First-principles data

When CrCsTe₂ in R3m is calculated with LDA, the largest local magnetic moment (spin contribution) is 3.417 μ_B. When Ni substituting for Sb in Sb2Se2Te in R-3m (1 in 26) is calculated with HSE, the largest local magnetic moment (spin contribution) is 1.452 μ_B.